First-principles data

## Nb2O3 [#15]
r²SCAN results
volume: 11.6 Å³ per atom